monoclinic C5H4Cl2OS2 in C2/c | r2SCAN+D3(BJ)-ATM | hole effective mass (harmonic mean over directions) 1.560 mₑ
BaAg2ZrTeS2Se in P1 | DFT (r2SCAN) (remark: doubtful) | hole effective mass (harmonic mean over directions) 0.693 mₑ
SnSiO4 in Cmmm | DFT-PBEsol | hole effective mass (harmonic mean over directions) 1.339 mₑ
HfZr2S5Te in P1 | r2SCAN+D3(BJ) | hole effective mass (harmonic mean over directions) 0.470 mₑ
rhombohedral HgZn6Te7 in R3m | DFT-PBEsol | hole effective mass (harmonic mean over directions) 0.197 mₑ
SiN2 in Pa-3, +1.2% biaxial strain in the (001) plane | optB86b-vdW (remark: doubtful) | hole effective mass (harmonic mean over directions) 0.737 mₑ
monoclinic BiAsTe3 in P21/m | DFT (r2SCAN) | hole effective mass (harmonic mean over directions) 0.460 mₑ
KAgC2N2 in R-3m, -1% uniaxial strain along [1-100] | DFT (r2SCAN) | hole effective mass (harmonic mean over directions) 2.675 mₑ | ΔE vs. the undeformed cell 0.251 meV/atom | uniaxial stress (+ tensile, − compressive) -0.063 GPa
rhombohedral NaLi2Rh3S6 in R-3, +1.6% strain along [0001], no Poisson relaxation | GLLB-SC | hole effective mass (harmonic mean over directions) 1.499 mₑ
rhombohedral ordered Mg0.8Zn0.2Se in R3m | DFT (r2SCAN) | hole effective mass (harmonic mean over directions) 0.530 mₑ
hexagonal ordered GaTe0.5Se0.5 in P-6m2 | SCAN+rVV10 | hole effective mass (harmonic mean over directions) 0.264 mₑ | energy relative to the ordered P63mc structure 0.677 meV/atom
tetragonal LaYO2Te in I4mm, under biaxial strain of -2.4% in the (001) plane, other dimensions fixed | BLYP | hole effective mass (harmonic mean over directions) 0.478 mₑ
In3Al2PSb4 in C2, -1.5% biaxial strain in the (001) plane | DFT-PBEsol | hole effective mass (harmonic mean over directions) 0.107 mₑ | ΔE vs. the undeformed cell 4.260 meV/atom | mean biaxial stress (tension positive) -1.371 GPa
Mg2YSbO6 in R3 | DFT (r2SCAN) (remark: doubtful) | hole effective mass (harmonic mean over directions) 3.749 mₑ
triclinic Cs4AuI2Cl in P-1 | DFT-PBEsol (remark: doubtful) | hole effective mass (harmonic mean over directions) 2.544 mₑ
monoclinic C4H10F4GeS2 in P21/c | HSE06+D3 (remark: doubtful) | hole effective mass (harmonic mean over directions) 9.262 mₑ
tetragonal ZnAc2O4 in I4/mmm, (001) biaxial strain, ε = -1% | DFT (r2SCAN) | hole effective mass (harmonic mean over directions) 0.696 mₑ | ΔE vs. the undeformed cell 2.588 meV/atom | mean biaxial stress (tension positive) -2.676 GPa
CO2 in Pa-3, at 6 GPa | LAK | hole effective mass (harmonic mean over directions) 3.095 mₑ
orthorhombic ordered K1.75Na0.25O in Imm2 | r2SCAN+rVV10 (remark: doubtful) | hole effective mass (harmonic mean over directions) 4.791 mₑ
tetragonal La2ZrN2Se2 in I4/mmm | MGGAC | hole effective mass (harmonic mean over directions) 0.388 mₑ
HfPoSe4 in P2/m | DFT (LDA) (remark: doubtful) | hole effective mass (harmonic mean over directions) 0.393 mₑ
rhombohedral Mg4Ge3Se5Te2 in R3m, (0001) biaxial strain, ε = -2% | mBEEF | hole effective mass (harmonic mean over directions) 1.097 mₑ
triclinic IBr3 in P-1 | r2SCAN+D3(BJ) | hole effective mass (harmonic mean over directions) 1.780 mₑ
C3Cl3N3 in C2/c, at 4 GPa | DFT (LDA) | hole effective mass (harmonic mean over directions) 1.477 mₑ